Calculated properties

HSE06 hybrid DFT run on theta-Al2O3 [C2/m], Mg on Al's site next to interstitial H, charge -1, spin 1/2, on the Al site with 6 O at a mean 1.93 Å, about C1 symmetry, nucleus: O with 3 Al at 1.79 to 1.95 Å and 1 Mg at 2.07 Å, 2.3 Å from the atom with the most spin (remark: this charge is never the stable one) finished: site-projected net spin of p character (PAW sphere) = 0.024 electrons
DD-r²SCAN run on zinc-blende GaSb [F-43m], vacancy of Ga, net spin 1 μB at charge -2 and 0 μB at charge -3 (remark: depends on the cell's size; such barriers missed their lab check, and real ones can be far lower) finished: classical electron capture barrier at charge -2 from the configuration coordinate diagram = 0.06 eV, Marcus barrier for electron capture in charge state -2 = 0.14 eV, hole capture barrier from Marcus theory (initial charge state -3) = 0.65 eV